[r²SCAN+rVV10] hydroxylated monoclinic ZrO2(-111), with 4.5 bridging OH per nm², tetrakis(dimethylamido)hafnium adsorbed on a full inhibitor layer of bis(dimethylamino)dimethylsilane (bound by SiMe2(NMe2)2 + H* → SiC4H12N* + C2H7N; 2.3 per nm²), less one molecule per cell,, 1.33 nm² cell: minimum N(molecule)–Zr(surface) distance = 2.46 angstrom, minimum Hf(molecule)–O(surface) distance = 2.28 angstrom, height of the precursor's Hf relative to the undisturbed layer's topmost non-H atom = -0.8 angstrom, Bader net charge of the adsorbate = 0.05 e